TaWO4 (P-6m2) / rev-vdW-DF2 / formation energy from the elements: -2.24 eV atom⁻¹
CoFe intermetallic (Imma, #74) / DFT (PBE) / formation energy from the elements: 0.05 eV atom⁻¹
MnNiSeTe (P3m1) / DFT (PBE) / formation energy from the elements: -0.19 eV atom⁻¹
WSeO6 (Pmm2, #25) / DFT (r2SCAN) (remark: doubtful: it includes the strain energy of another functional's geometry) / formation energy from the elements: -1.11 eV atom⁻¹